Pb2WO5 (I4mm) / GGA-PBE / net magnetization 0.00 μB per atom